Calculated properties

At the HISS level, an O vacancy with 2 N in place of 2 O beside it near the interface of amorphous SiO2 on amorphous InGaZnO4 (model 2) (1.3 Å into the amorphous InGaZnO4 from interface 2) (remark: one site in one model; a metastable level in HSE06; the same calculation in HSE06 missed its lab check) shows a Fermi level above the amorphous InGaZnO4 VBM at which charge states +2 and +1 have equal formation energy of 1.83 eV and a Fermi level above the amorphous InGaZnO4 VBM at which charge states +1 and 0 have equal formation energy of 2.06 eV.